First-principles data

| compound | symmetry | case | theory | result |
|---|---|---|---|---|
| NaTl-type LiZn | Fd-3m | (110) surface | DFT-r2SCAN | work function 3.75 eV |
| RhPt2Bi4 | C2/m | (20-1) surface | the study of adsorption in HSE06+D4 (starting from r²SCAN's structures) | E_ads(H) from HSE06+D4 -0.09 eV; E_ads(S) from HSE06+D4 -0.27 eV; HSE06-D4 adsorption energy of H relative to that of S 0.18 eV |
| MgGeTeO6 | P-31c | - | DFT-r2SCAN | bulk modulus B_0 138 GPa |
| Ta6W3Ru | P21/m | - | DFT-r2SCAN | E_form -0.18 eV per atom |